Computed values

* Co at the Σ7 (321)[-111] STGB of bcc W, most favorable interstitial site, 1 solute per 0.94 nm² of boundary: r2SCAN meta-GGA (remark: this method missed its lab check) segregation energy from a substitutional site in bulk W (negative if bound) -0.61 eV